Computed values

formula, system, theory, remark, result
P63mc ZnO containing 2.6×10²¹ cm⁻³ of Bi_Zn substitutional defects (6.25% of Zn sites), "periodic array of neutral dopants, at the undoped r2SCAN lattice, no spin-orbit coupling", r2SCAN, not checked against measurements; the Fermi level is uncertain, Fermi level position with respect to the conduction band edge (EF − Ec) 1.014 eV
InN in the P63mc structure containing 4.5×10²⁰ silicon impurities per cubic centimeter on 1.39% of the indium lattice positions, "periodic array of neutral dopants, at the undoped r2SCAN lattice, no spin-orbit coupling", TASK on r2SCAN geometries, not checked against measurements, EF − EC (undoped host with the same number of electrons in jellium) 1.181 eV